When the reaction O-H* + Al(OiPr)3 → O-Al(OiPr)2* + iPrOH (first ligand exchange) on hydroxylated α-Al2O3(0001), with 15.3 bridging OH per nm² (1.37 nm² cell) is calculated with r2SCAN+rVV10, the Bader charge of the reacting Al atom at the transition state is 2.58 e.